compound & symmetry & method & formation energy from the elements [eV/atom] \\
\hline
KNa2PuI6 & R3 & r2SCAN+rVV10 & -1.5 \\